Fe₃CoAl₄ (P4/mmm), double counting: fixed, bands: r2scan, kelvin: 600 by r²SCAN+DMFT at 600 K with a fixed double counting -> spectral weight on magnetic ions normalised to the total at the poorer edge of the DMFT energy gap, assigned 0 if there is no gap or a broad band sets it 0.00 %
Nb₂VO₅ (P2₁/c) by r²SCAN+U -> formation energy per atom -2.67 eV per atom